Calculated properties

| formula | symmetry | case | functional | remark | result |
|---|---|---|---|---|---|
| HfAgGe2 | #129 | - | PBEsol | - | volume per atom 17.3 Å^3/atom |
| Sc2ZrNiAu2Al3 | #38 | - | PBEsol | - | lowest optical-branch frequency at the BZ center (negative for an imaginary mode) 99.99 cm^-1 |
| Fr2AgAuCl6 | #139 | - | r²SCAN+rVV10 | - | theoretical widest band gap in the vicinity of the Fermi level 1.949 eV; theoretical energy separation between the highest filled and lowest empty states 0.772 eV |
| SnGeSe2 | #14 | - | LDA | - | hole effective mass (harmonic mean over directions) 0.349 m0 |
| VTeI | P21/m | sheet, 1 layer | r²SCAN+D3(BJ) | - | largest atomic spin magnetic moment 2.137 μ_B |
| Nb2WCo8Al | #160 | Mo-on-W substitution (Mo(W)), sublattice concentration 1/4 | r2SCAN | - | mean density of states in a window of roughly ±0.4 eV centred on E_F 0.955 states/eV per atom; spin polarization P close to the Fermi level -34.30 %; largest atomic spin magnetic moment 1.763 μ_B |
| TiSi2 | #15 | Pd-on-Si substitution (Pd(Si)) (12-fold site), sublattice concentration 1/20 | r2SCAN | - | mean density of states in a window of roughly ±0.4 eV centred on E_F 0.338 states/eV per atom |
| Sc5Si2Sb | #69 | Zr-on-Sc substitution (Zr(Sc)) (4-fold site), sublattice concentration 1/20 | optB88-vdW | doubtful: it includes the strain energy of another functional's geometry | substitution energy E_sub 0.11 eV |